formula & space group & case & method & remark & result & experimental value \\
\hline
Mg4Se3Te & Cm & under uniaxial strain of +1% in the [010] direction & r2SCAN & - & lattice constant a 15.75 Å; lattice constant b 4.357 Å; lattice constant c 7.423 Å; density 3.407 g/cm³; mean distance to the nearest neighbour 2.604 Å; shortest distance from Mg to its first shell of neighbours 2.568 Å & - \\
Sc2Se3 (scandium(III) selenide) & P-3m1 & fixed Sc2S3 cell & r²SCAN+rVV10 & - & calculated smallest direct gap 1.954 eV & unstrained Sc2Se3 (Fddd): band gap 2.13 eV \\
ScAgZnAl intermetallic & F-43m & - & rSCAN & - & calculated band gap 0.00 eV & - \\
Ti6O & P-31m & +2% uniaxial strain along [11-20] & GFN1-xTB (tight binding) & - & energy relative to the unstrained cell 3.413 meV/atom; uniaxial stress, positive in tension 3.056 GPa & - \\
SnB2TiSe6 & R-3 & - & PBEsol & - & formation energy -0.32 eV per atom & - \\
PbO2 (lead(IV) oxide) & C2/m & under uniaxial strain of +2% in the [010] direction & r2SCAN & - & density of states within about 0.2 eV of the Fermi level 0.158 states/eV per atom; energy relative to the unstrained cell 2.757 meV/atom; uniaxial stress, positive in tension 2.911 GPa & - \\
PbSnO3 & Cmcm & - & PBEsol & without LO-TO splitting & highest zone-center phonon frequency 609 cm⁻¹ & - \\
CuGa3As2Se2 & P-4m2 & - & PBEsol & without LO-TO splitting & highest zone-center phonon frequency 271 cm⁻¹ & - \\